First-principles data

When NbTaCN (Cm, No. 8) (-3.6% strain along [010], no Poisson relaxation) is calculated with MACE-MPA-0 (machine-learned potential), the energy relative to the unstrained structure is 28.02 meV/atom and the σ_uniaxial (tensile > 0) is -23.38 GPa.
When 15R-ZnS (R3m) (-1% biaxial strain in the (0001) plane) is calculated with PET-OMAD-S (machine-learned potential), the energy relative to the unstrained structure is 1.948 meV/atom and the average in-plane normal stress (+ tensile, − compressive) is -1.629 GPa.